PBEsol on HSE06 geometries run on SiO2/4H-SiC(11-20), O vacancy (charge 0; 2.2 Å into the amorphous SiO2 from the interface; nearest its centre are Si at 1.4 Å, Si at 1.5 Å and O at 2.3 Å) in a stack (remark: atoms' shifts narrowly missed their lab check; one small model of the interface) finished: initial-state Si 2p binding-energy shift caused by the defect (one atom 1.4 Å from the defect's centre) = 0.10 eV, initial-state Si 2p binding-energy shift caused by the defect (one atom 1.5 Å from the defect's centre) = 0.07 eV, initial-state O 1s binding-energy shift caused by the defect (one atom 2.3 Å from the defect's centre) = 0.12 eV, initial-state O 1s binding-energy shift caused by the defect (one atom 2.5 Å from the defect's centre) = 0.10 eV, initial-state O 1s binding-energy shift caused by the defect (mean over 3 atoms 2.6 Å from the defect's centre) = 0.01 eV, initial-state C 1s binding-energy shift caused by the defect (one atom 2.9 Å from the defect's centre) = 0.11 eV
PBEsol on HSE06 geometries run on (110)Si/SiO2 structure, interstitial O (charge 0; 0.3 Å into the Si from the interface; nearest its centre are O at 0.0 Å, Si at 1.6 Å and Si at 1.6 Å) in a stack (remark: atoms' shifts narrowly missed their lab check; one small model of the interface) finished: initial-state Si 2p binding-energy shift caused by the defect (one atom 3.4 Å from the defect's centre, the higher in value of 2 sorts there) = -0.09 eV, initial-state O 1s binding-energy shift caused by the defect (one atom 3.5 Å from the defect's centre) = -0.03 eV, initial-state O 1s binding-energy shift caused by the defect (one atom 3.6 Å from the defect's centre) = -0.01 eV, initial-state Si 2p binding-energy shift caused by the defect (one atom 3.7 Å from the defect's centre) = -0.02 eV, initial-state O 1s binding-energy shift caused by the defect (one atom 3.8 Å from the defect's centre) = -0.01 eV, initial-state Si 2p binding-energy shift caused by the defect (mean over 2 atoms 4.0 Å from the defect's centre) = -0.06 eV
PBEsol on HSE06 geometries run on fully strained Si0.5Ge0.5 epilayer on (001)-oriented silicon, Ge vacancy (charge 0; 3.5 Å into the Si0.5Ge0.5 from the interface; nearest its centre are Si at 2.0 Å, Si at 2.0 Å and Ge at 2.1 Å) in a stack (remark: atoms' shifts narrowly missed their lab check; one small model of the interface) finished: initial-state Si 2p binding-energy shift caused by the defect (one atom 2.0 Å from the defect's centre, the lower in value of 2 sorts there) = 0.34 eV, initial-state Si 2p binding-energy shift caused by the defect (one atom 2.0 Å from the defect's centre, the higher in value of 2 sorts there) = 0.41 eV, initial-state Ge 2p binding-energy shift caused by the defect (mean over 2 atoms 2.1 Å from the defect's centre) = 0.05 eV, initial-state Si 2p binding-energy shift caused by the defect (mean over 2 atoms 3.5 Å from the defect's centre) = 0.30 eV, initial-state Si 2p binding-energy shift caused by the defect (one atom 3.6 Å from the defect's centre) = 0.26 eV, initial-state Ge 2p binding-energy shift caused by the defect (one atom 3.6 Å from the defect's centre) = 0.09 eV
PBEsol on HSE06 geometries run on SiO2 on Si0.75Ge0.25(001) strained to Si, interstitial H (charge -1; 4.5 Å into the amorphous SiO2 from the interface; nearest its centre are H at 0.0 Å, Si at 1.5 Å and O at 2.3 Å) in a stack (remark: atoms' shifts narrowly missed their lab check; one small model of the interface; the alloy is an ordered stand-in) finished: initial-state Si 2p binding-energy shift caused by the defect (one atom 1.5 Å from the defect's centre) = -1.76 eV, initial-state O 1s binding-energy shift caused by the defect (mean over 2 atoms 2.3 Å from the defect's centre) = -2.21 eV, initial-state O 1s binding-energy shift caused by the defect (one atom 2.8 Å from the defect's centre, the lower in value of 2 sorts there) = -1.56 eV, initial-state O 1s binding-energy shift caused by the defect (one atom 2.8 Å from the defect's centre, the higher in value of 2 sorts there) = -1.38 eV, initial-state Si 2p binding-energy shift caused by the defect (one atom 2.9 Å from the defect's centre) = -1.23 eV, initial-state O 1s binding-energy shift caused by the defect (one atom 3.0 Å from the defect's centre) = -0.72 eV
PBEsol on HSE06 geometries run on (001)Si/Si4O5N2 structure, Si dangling bond (backed by three Si, a model of the Pb1 centre) with P in place of the Si (charge 0; 0.9 Å into the Si from the interface; nearest its centre are P at 0.0 Å, Si at 2.2 Å and Si at 2.3 Å) in a stack (remark: atoms' shifts narrowly missed their lab check; one small model of the interface) finished: initial-state Si 2p binding-energy shift caused by the defect (one atom 2.2 Å from the defect's centre) = 0.30 eV, initial-state Si 2p binding-energy shift caused by the defect (one atom 2.3 Å from the defect's centre, the lower in value of 2 sorts there) = 0.31 eV, initial-state Si 2p binding-energy shift caused by the defect (one atom 2.3 Å from the defect's centre, the higher in value of 2 sorts there) = 0.40 eV, initial-state O 1s binding-energy shift caused by the defect (one atom 3.0 Å from the defect's centre) = -0.05 eV, initial-state O 1s binding-energy shift caused by the defect (one atom 3.1 Å from the defect's centre) = 0.06 eV, initial-state O 1s binding-energy shift caused by the defect (one atom 3.2 Å from the defect's centre) = 0.08 eV
PBEsol on HSE06 geometries run on HfO2/SiO2 on Si(001), O vacancy (charge 0; 0.5 Å into the amorphous SiO2 from the SiO2/HfO2 interface nearest the channel's upper face; nearest its centre are Si at 1.5 Å, O at 2.0 Å and Hf at 2.0 Å) in a stack (remark: atoms' shifts narrowly missed their lab check; one small model of the interface) finished: initial-state Si 2p binding-energy shift caused by the defect (one atom 1.5 Å from the defect's centre) = -1.20 eV, initial-state O 1s binding-energy shift caused by the defect (one atom 2.0 Å from the defect's centre) = 0.58 eV, initial-state Hf 4f binding-energy shift caused by the defect (one atom 2.0 Å from the defect's centre) = -0.22 eV, initial-state O 1s binding-energy shift caused by the defect (one atom 2.2 Å from the defect's centre) = -0.45 eV, initial-state O 1s binding-energy shift caused by the defect (one atom 2.6 Å from the defect's centre) = 0.39 eV, initial-state O 1s binding-energy shift caused by the defect (one atom 2.7 Å from the defect's centre) = 0.03 eV
PBEsol on HSE06 geometries run on a-SiO2/a-InGaZnO4 stack (model 2), O vacancy with added N (charge -1; 1.7 Å into the amorphous SiO2 from the interface; nearest its centre are N at 0.0 Å, Si at 1.7 Å and Si at 1.7 Å) in a stack (remark: atoms' shifts narrowly missed their lab check; one small model of the interface) finished: initial-state Si 2p binding-energy shift caused by the defect (one atom 1.7 Å from the defect's centre, the lower in value of 2 sorts there) = -0.84 eV, initial-state Si 2p binding-energy shift caused by the defect (one atom 1.7 Å from the defect's centre, the higher in value of 2 sorts there) = -0.13 eV, initial-state In 3d binding-energy shift caused by the defect (one atom 2.1 Å from the defect's centre) = -0.26 eV, initial-state O 1s binding-energy shift caused by the defect (one atom 2.5 Å from the defect's centre) = -0.75 eV, initial-state O 1s binding-energy shift caused by the defect (one atom 2.7 Å from the defect's centre, the 3rd highest in value of 3 sorts there) = -0.56 eV, initial-state O 1s binding-energy shift caused by the defect (one atom 2.7 Å from the defect's centre, the 2nd highest in value of 3 sorts there) = -0.18 eV